Formula & System & Theory & Remark & Shortest bond from adsorbate O to surface Zr [angstrom] & Shortest bond from adsorbate C to surface O [angstrom] & Maximum adsorption-induced C–O bond length change [angstrom] & Largest change in d(C–C) from the free to the adsorbed molecule [angstrom] \\
\hline
acetone adsorbed on hydroxylated monoclinic ZrO2(-111), with 4.5 bridging OH per nm² & coverage 0.75 per nm², intact & r²SCAN+rVV10 & a bond of the surface opens & 2.03 & 1.48 & 0.165 & 0.014 \\